{"compound": "HfSb", "space_group": "Cmcm", "method": "r2SCAN", "heat of formation [eV atom⁻¹]": -0.62}
{"compound": "Pb3GeS4", "space_group": "P-1", "method": "r2SCAN", "heat of formation [eV atom⁻¹]": -0.55}
{"compound": "Zn2SeIBr", "space_group": "C222", "method": "HSE06+D3", "heat of formation [eV atom⁻¹]": -0.83}
{"compound": "RhNb3H", "space_group": "P42/mmc", "method": "r2SCAN+rVV10", "heat of formation [eV atom⁻¹]": -0.26}